{"compound": "Mg3Rh2NiIn3", "space_group": "P-62m", "method": "DFT-LDA", "average DOS within approximately ±0.4 eV of the Fermi level [states/eV per atom]": 0.465}
{"compound": "Pb₁₁SnCu₂Ni₆", "space_group": "Pm", "method": "GGA-PBEsol", "volume per atom [Å³/atom]": 21.0}
{"compound": "GeO₂", "space_group": "C2/m", "system": "(001) slab, d_slab = 15.1 Å", "method": "SOGGA", "electron affinity [eV]": 5.53}
{"compound": "NaMg2InSe4", "space_group": "I-42m", "system": "Pb substituting for In, 1 in 5", "method": "HSE", "a [Å]": 6.237, "c-axis length [Å]": 11.83, "average of the 4 shortest interatomic distances from the doping site [Å]": 2.781, "relative change in volume per atom [%]": 1.253}
{"compound": "Cu₄Au₃Mn", "space_group": "Pmma", "system": "point defect Zn(Mn), 1 out of 4", "method": "BEEF-vdW", "remark": "doubtful: it includes the strain energy of another functional's geometry", "substitution energy E_sub [eV]": -0.33}
{"compound": "Mo₂₃HfGe₈", "space_group": "I4̄m2", "method": "HSE", "average DOS within approximately ±0.4 eV of the Fermi level [states/eV per atom]": 0.400}
{"compound": "RhSbS₃", "system": "point defect Ni(Rh) in a sheet, 1 out of 8", "method": "optB86b-vdW", "remark": "doubtful: the moment doesn't fit the electron count, so bands are partly filled on this k-mesh", "net spin magnetization integrated over the cell [Bohr magnetons]": 1.5, "maximum spin magnetic moment on a single atom [Bohr magnetons]": 1.016}
{"compound": "Si₃CN₄", "space_group": "Pm", "method": "GGA-PBEsol", "formation enthalpy [eV atom⁻¹]": -0.50}